When crystalline W$_3$VN$_4$ on an a-HfO$_2$ substrate, with 4.5 interfacial O atoms per nm² is calculated with r²SCAN (remark: a learned potential made the glass; this method failed its lab check), the effective gate work function φ$_m$,eff is 5.023 eV.
We ran r²SCAN on Cd3Sn on amorphous SiO2 (remark: a learned potential made the glass) and found that its effective gate work function φ$_m$,eff is 4.094 eV, its Φ$_m$ of the separated electrode is 4.074 eV and its unrelaxed W$_{sep}$ is 0.175 J/m2.